DFT results

The (110) surface of BaCaZn (P4/nmm) (8.1 Å film) was studied in HSE12s, where its average DOS within approximately ±0.2 eV of the Fermi level equals 0.910 states/eV per atom.